{"compound": "α-niobium dioxide", "space_group": "I4₁/a", "system": "point defect C_O, site 16f (3 × Nb, mean bond length 2.04 Å)", "method": "DD-RSH-CAM", "nearest-neighbour C–Nb distance, charge state 0 [angstrom]": 1.93, "displacement of C from the lattice site in charge state 0 [angstrom]": 0.17, "nearest-neighbour C–Nb distance, charge state -1 [angstrom]": 1.95, "displacement of C from the lattice site in charge state -1 [angstrom]": 0.15, "nearest-neighbour C–Nb distance, charge state -2 [angstrom]": 1.91, "displacement of C from the lattice site in charge state -2 [angstrom]": 0.23}